DFT results

With LAK, we obtain for CdZnO₂ (No. 156) (remark: doubtful: it includes the strain energy of another functional's geometry) an energy per atom referenced to the Pmc21 structure of 44.80 meV atom⁻¹.